r2SCAN meta-GGA predicts that Sb<sub>2</sub>TaReO<sub>8</sub> (#82) (remark: doubtful: it includes the strain energy of another functional's geometry) has a formation enthalpy of -1.72 eV atom⁻¹.